compound  symmetry  method  result
RuAgSr2O6  R3  r²SCAN  mean vibrational wavenumber of the Ag sublattice 143 1/cm; mean vibrational wavenumber of the Sr sublattice 121 1/cm; mean vibrational wavenumber of the Ru sublattice 228 1/cm; mean vibrational wavenumber of the O sublattice 349 1/cm
GaInZnSeS3  P1  r²SCAN  refractive index n for polarisation along θ = 85° from z, φ = −142° from x 2.379; refractive index n for polarisation along θ = 43° from z, φ = 123° from x 2.396; refractive index n for polarisation along θ = 48° from z, φ = −48° from x 2.406